First-principles data

Q: What does r2SCAN give for the (010) surface of Ca8Mg2In (Imm2) (8.8 Å film)?
A: The mean NN distance is 3.310 angstrom, the slab thickness between the outermost nuclei is 7.707 angstrom and the minimum interatomic distance is 3.256 angstrom.

Task: estimate the PBEsol result for a slab model of the (10-10) surface of Hf6Sb2As (ca. 13 Å thick, in the ordered crystal's own setting, outermost Hf sites occupied by Zr).
Answer: mean NN distance 2.767 angstrom, geometric thickness (center to center of the outermost atoms) 11.09 angstrom and first-neighbor distance from a substitutional site to the film's host atoms 2.737 angstrom

Q: What does r2SCAN give for the (110) surface plane of MgVRu2 (P4/mmm) (4.2 Å slab)?
A: The mean NN distance is 2.445 angstrom, the slab thickness between the outermost nuclei is 2.579 angstrom and the minimum interatomic distance is 2.340 angstrom.

Q: What does PBEsol give for a slab model of the (0001) surface of Sc4Pd2Ag (ca. 15 Å thick, in the ordered crystal's own setting, outermost Sc sites occupied by Zr)?
A: The mean NN distance is 2.793 angstrom, the geometric thickness (center to center of the outermost atoms) is 13.04 angstrom and the first-neighbor distance from a substitutional site to the film's host atoms is 2.821 angstrom.

Q: What does r2SCAN give for the (110) surface of NbRuRhAl (P4mm) (6.3 Å film)?
A: The mean NN distance is 2.578 angstrom, the slab thickness between the outermost nuclei is 4.619 angstrom and the minimum interatomic distance is 2.528 angstrom.

Task: estimate the r2SCAN result for the (11-20) surface of Fe3Co2Ni2 (R3m) (3.7 Å film).
Answer: mean NN distance 2.336 angstrom, slab thickness between the outermost nuclei 2.486 angstrom and minimum interatomic distance 2.166 angstrom

Q: What does r2SCAN give for the (010) surface plane of Y6Rh5Cu (Cmmm) (7.2 Å slab)?
A: The mean NN distance is 2.881 angstrom, the slab thickness between the outermost nuclei is 4.994 angstrom and the minimum interatomic distance is 2.803 angstrom.

Q: What does r2SCAN give for the (11-20) surface plane of ordered W0.25Mo0.75Ru (P-6m2) (5.5 Å slab)?
A: The mean NN distance is 2.571 angstrom, the slab thickness between the outermost nuclei is 3.790 angstrom and the minimum interatomic distance is 2.556 angstrom.

Q: What does PBEsol give for the (311) surface plane of fcc Ni (11.5 Å slab)?
A: The mean NN distance is 2.401 angstrom, the slab thickness between the outermost nuclei is 10.21 angstrom and the minimum interatomic distance is 2.367 angstrom.

Task: estimate the r2SCAN result for the (10-10) surface of MgZrSb2 (P-3m1) (14.1 Å film).
Answer: mean NN distance 2.895 angstrom, slab thickness between the outermost nuclei 13.19 angstrom and minimum interatomic distance 2.814 angstrom

Q: What does HSE06 give for the (100) surface plane of MgSnFeF6 (C2) (10.5 Å slab)?
A: The mean NN distance is 2.005 angstrom, the slab thickness between the outermost nuclei is 9.755 angstrom and the minimum interatomic distance is 1.936 angstrom.

Q: What does r2SCAN give for the (100) surface of In2GaTe2Se (Imm2) (8.4 Å film)?
A: The mean NN distance is 2.774 angstrom, the slab thickness between the outermost nuclei is 7.002 angstrom and the minimum interatomic distance is 2.569 angstrom.

Q: What does r2SCAN give for the (010) surface plane of Ba2IrPdIn4 (Amm2) (9.0 Å slab)?
A: The mean NN distance is 2.799 angstrom, the slab thickness between the outermost nuclei is 7.165 angstrom and the minimum interatomic distance is 2.686 angstrom.

Q: What does HSE06 give for the (100) surface plane of ordered Cd0.25Hg0.5Zn0.25S (I-42m) (8.6 Å slab)?
A: The mean NN distance is 2.352 angstrom, the slab thickness between the outermost nuclei is 9.025 angstrom and the minimum interatomic distance is 2.263 angstrom.

Task: estimate the PBEsol result for the (001) surface plane of Ti2Cr2C3 (C2/m) (9.6 Å slab).
Answer: mean NN distance 1.949 angstrom, slab thickness between the outermost nuclei 7.924 angstrom and minimum interatomic distance 1.837 angstrom

Q: What does r2SCAN give for the (001) surface plane of YbNi4As2 (P4_2/mnm) (5.5 Å slab)?
A: The mean NN distance is 2.384 angstrom, the slab thickness between the outermost nuclei is 4.043 angstrom and the minimum interatomic distance is 2.274 angstrom.

Q: What does r2SCAN give for the (110) surface plane of CsBiN (C2/m) (9.2 Å slab)?
A: The mean NN distance is 2.495 angstrom, the slab thickness between the outermost nuclei is 8.517 angstrom and the minimum interatomic distance is 1.117 angstrom.

Q: What does HSE06 give for the (100) surface of Ba2CdSb2 (Cmc21) (7.3 Å film)?
A: The mean NN distance is 3.064 angstrom, the slab thickness between the outermost nuclei is 5.302 angstrom and the minimum interatomic distance is 2.772 angstrom.

Q: What does r2SCAN give for the (001) surface plane of TiNbSb (P4/nmm) (17.6 Å slab)?
A: The mean NN distance is 2.807 angstrom, the slab thickness between the outermost nuclei is 15.78 angstrom and the minimum interatomic distance is 2.688 angstrom.

Task: estimate the r2SCAN result for the (11-20) surface plane of HfZrCSb (P-3m1) (8.5 Å slab).
Answer: mean NN distance 2.389 angstrom, slab thickness between the outermost nuclei 7.587 angstrom and minimum interatomic distance 2.168 angstrom

Q: What does r2SCAN give for the (110) surface plane of Ag4Sn (I4/m) (13.8 Å slab)?
A: The mean NN distance is 2.843 angstrom, the slab thickness between the outermost nuclei is 12.56 angstrom and the minimum interatomic distance is 2.796 angstrom.

Q: What does PBEsol give for a slab model of the (110) surface of CaMgAuIn (ca. 12 Å thick, in the ordered crystal's own setting, outermost In sites occupied by Al)?
A: The mean NN distance is 2.751 angstrom, the geometric thickness (center to center of the outermost atoms) is 10.87 angstrom and the first-neighbor distance from a substitutional site to the film's host atoms is 2.522 angstrom.

Q: What does PBEsol give for the (110) surface plane of FeCoGaSi (F-43m) (5.9 Å slab)?
A: The mean NN distance is 2.376 angstrom, the slab thickness between the outermost nuclei is 4.629 angstrom and the minimum interatomic distance is 2.339 angstrom.

Task: estimate the r2SCAN result for the (100) surface plane of BaIr2As2 (I4/mmm) (6.1 Å slab).
Answer: mean NN distance 2.619 angstrom, slab thickness between the outermost nuclei 4.618 angstrom and minimum interatomic distance 2.364 angstrom

Q: What does r2SCAN give for the (110) surface plane of Pd8In (I4/mmm) (11.8 Å slab)?
A: The mean NN distance is 2.767 angstrom, the slab thickness between the outermost nuclei is 9.864 angstrom and the minimum interatomic distance is 2.764 angstrom.

Task: estimate the r2SCAN result for the (001) surface plane of CaCo4Sn6 (I-42m) (4.6 Å slab).
Answer: mean NN distance 2.590 angstrom, slab thickness between the outermost nuclei 4.092 angstrom and minimum interatomic distance 2.430 angstrom

Q: What does HSE06 give for the (100) surface of orthorhombic LuFeO3 (Pnma) (11.0 Å film)?
A: The mean NN distance is 2.002 angstrom, the slab thickness between the outermost nuclei is 9.991 angstrom and the minimum interatomic distance is 1.878 angstrom.

Task: estimate the r2SCAN result for the (11-20) surface plane of Ti2Ta2Ru3Cu (R3m) (10.9 Å slab).
Answer: mean NN distance 2.604 angstrom, slab thickness between the outermost nuclei 8.964 angstrom and minimum interatomic distance 2.464 angstrom

Task: estimate the r2SCAN result for the (110) surface plane of NbRh2Al (P4/mmm) (6.1 Å slab).
Answer: mean NN distance 2.582 angstrom, slab thickness between the outermost nuclei 4.341 angstrom and minimum interatomic distance 2.517 angstrom

Task: estimate the r2SCAN result for the (110) surface plane of CaScAu4 (P4/mmm) (10.1 Å slab).
Answer: mean NN distance 2.871 angstrom, slab thickness between the outermost nuclei 8.337 angstrom and minimum interatomic distance 2.824 angstrom

Q: What does PBEsol give for a slab model of the (010) surface of HfZr3Nb (ca. 14 Å thick, in the ordered crystal's own setting, outermost Zr sites occupied by Ti)?
A: The mean NN distance is 2.784 angstrom, the geometric thickness (center to center of the outermost atoms) is 12.85 angstrom and the first-neighbor distance from a substitutional site to the film's host atoms is 2.527 angstrom.

Q: What does r2SCAN give for the (10-10) surface of La2Rh3Zn (P63/mmc) (4.8 Å film)?
A: The mean NN distance is 2.703 angstrom, the slab thickness between the outermost nuclei is 3.505 angstrom and the minimum interatomic distance is 2.573 angstrom.